compound, case, method, remark, areal density of contacts between hafnium in the film and iridium in the electrode [per nm²], shortest Hf(film)–Ir(electrode) distance [angstrom], interatomic distance averaged over Hf(film)···Ir(electrode) contacts [angstrom]
a shorted capacitor of polar (Pca21) Hf0.5Zr0.5O2 (001) between O-ended IrO2(100) electrodes, "8 cation planes thick, ordered alloy, rutile IrO2 strained to fit the film, abrupt single-domain model, polarization counted from cubic fluorite, with 1/2 O removed and 1/2 F added for each outermost cation at its top interface, polarized toward the top interface, at the interface that the polarization points away from", r2SCAN+rVV10, not checked against measurements; an electrode reconstructed; the film became distorted at an interface; the film reconstructed here, 6.3, 3.05, 3.23